DFT results

* reaction Co(CH3CH(CH2)NC(CH3)NCH(CH3)CH3)* → Co* + CH3CH(CH2)NC(CH3)NCH(CH3)CH3* on Co/Si-terminated CoSi(100) precovered with 15.4 Si per nm², 1.56 nm² cell: harmonic transition-state theory on rev-vdW-DF2 (remark: this method missed its lab check on clean surfaces' barriers; the surface itself rearranges; the layer rearranges into a lower form than its reference; an adsorbed state may be short-lived; the layer is metastable) log10 of the backward rate constant in s⁻¹ (300 °C, per site at unit coverages) -0.5